amorphous Ga-Zn oxide (Ga:Zn = 1:1), O atom (neighbours Ga at 1.83 Å (which has 4 O), Ga at 1.90 Å (4 O), Zn at 1.98 Å (4 O); 3.75 Å from the defect) at an O vacancy (charge 0; the missing O was bonded to 2 Ga and 2 Zn; nearest metals Ga at 1.2 Å, Ga at 1.6 Å, Zn at 2.4 Å, Zn at 2.4 Å and Zn at 3.4 Å), 1 eV broadening, energy scale calibrated to ZnO's measured peak by LAK with a full core hole on r2SCAN geometries (remark: such values missed their lab check; a learned potential made the glass) -> oxygen K-edge XAS onset (0.25 Mb cross-section threshold) 532.17 eV, centroid energy of the O K-edge absorption spectrum between 528 and 548 eV 538.82 eV, position of the 1st of 3 absorption peaks at the O K edge 536.1 eV, O K-edge absorption peak energy (2nd of 3 peaks) 538.1 eV, photon energy at the 3rd of 3 O K-edge absorption maxima 543.4 eV
non-crystalline Ga-Zn oxide of metal composition Ga:Zn = 2:1, O atom (bonded to 1 Ga and 2 Zn; 3.42 Å from the defect) at an O vacancy (charge +2; the missing O was bonded to 2 Ga and 1 Zn; nearest metals Zn at 1.9 Å, Ga at 2.5 Å, Ga at 2.8 Å, Ga at 2.8 Å and Ga at 3.2 Å) by HSE06 on r2SCAN geometries (remark: such values missed their lab check; a learned potential made the glass; the sign means little, as η is near 1) -> electric quadrupole coupling constant C_Q of the O-17 nucleus 5.23 MHz
lone Ag ad-atom on Mo(100) by transition-state theory on r2SCAN+rVV10 with PBEsol's prefactor (remark: this method missed its lab check on barriers; the slab's magnetism may be an artefact) -> hopping rate per path in the easiest direction at 25 °C 42000 s⁻¹, hopping rate per path in the easiest direction at 100 °C 1.4e+06 s⁻¹, hopping rate per path in the easiest direction at 250 °C 7.8e+07 s⁻¹, hopping rate per path in the easiest direction at 400 °C 7.2e+08 s⁻¹
Sc adatom on a freestanding 2H-MoTe<sub>2</sub> monolayer by r2SCAN+rVV10 (remark: such values missed their lab check) -> (+2/+1) level relative to the valence band maximum -0.09 eV, (+2/+1) level's depth below the conduction band minimum 1.26 eV, Fermi-level position of the +2/+1 charge-state transition, with the vacuum level as zero -5.16 eV